Calculated properties

Si(100)-(2×1), with one H on each dimer atom, surface Si atom (bonded to H and 2 Si, and to Cl of the adsorbate; 0.1 Å above the adsorbate-free surface's top heavy atom) beside reacted ClF3 (split into Cl (on Si) and 3 × F (on Si)), coverage 0.85 per nm² by r²SCAN ΔSCF on r²SCAN+rVV10 geometries (remark: other products may be lower) => Si 2p3/2 binding energy (referenced to the vacuum level of the adsorbate-free surface, calibrated to one measured line) 104.97 eV, EB(Si 2p3/2) − EB(substrate Si 2p3/2) 1.12 eV, initial-state component of the Si 2p3/2 binding energy shift with respect to the substrate line 0.60 eV, core-hole screening contribution to the Si 2p3/2 BE shift relative to the substrate signal 0.52 eV